Computed values

Al4CO4 in Cmc21, Re substituting for Al (site 3 of 3), 1 in 16
functional: GGA-PBEsol
total magnetization of the cell: 2 μB

Co2Al2Ge in #164, neutral Ge_Al, 30-atom supercell
functional: r²SCAN
near-Fermi-level density of states (DOS, window half-width ≈ 0.4 eV): 0.549 states/eV per atom